First-principles data

Calculations on SrGaTaO5 (C2/c) with r²SCAN with the gap of HSE06, with independent particles yield a highest principal refractive index n_max (λ → ∞) of 1.92 and an effective single-oscillator energy of 9.3 eV.
Calculations on Ti4SnO10 (P-1) with r²SCAN with the gap of HSE06, with independent particles yield a highest principal refractive index n_max (λ → ∞) of 2.43 and an effective single-oscillator energy of 7.0 eV.
With r²SCAN with the gap of HSE06, with independent particles, we obtain for ordered Ge0.25Si0.75O2 (P3_221) a highest principal refractive index n_max (λ → ∞) of 1.54 and an effective single-oscillator energy of 14.3 eV.
Calculations on Ca2YNbO6 (P2_1/c) with r²SCAN with the gap of HSE06, with independent particles yield a highest principal refractive index n_max (λ → ∞) of 2.02 and an effective single-oscillator energy of 9.0 eV.
With r²SCAN with the gap of HSE06, with independent particles, we obtain for Bi4MgTe7 (P-3m1) a highest principal refractive index n_max (λ → ∞) of 4.28 and an effective single-oscillator energy of 2.6 eV.
With r²SCAN with the gap of G0W0 from r²SCAN, with independent particles, we obtain for Al4SiC4 (P63mc) (gap: G0W0) a highest principal refractive index n_max (λ → ∞) of 2.66 and an effective single-oscillator energy of 6.9 eV.
With r²SCAN+rVV10 with the gap of G0W0 from r²SCAN, with independent particles, we obtain for Ba2CdS3 (Pnma) (gap: G0W0) a highest principal refractive index n_max (λ → ∞) of 2.20 and an effective single-oscillator energy of 7.2 eV.
With r²SCAN with the gap of HSE06, with independent particles, we obtain for Tl2ZnSnTe4 (I-42m) a highest principal refractive index n_max (λ → ∞) of 3.51 and an effective single-oscillator energy of 3.3 eV.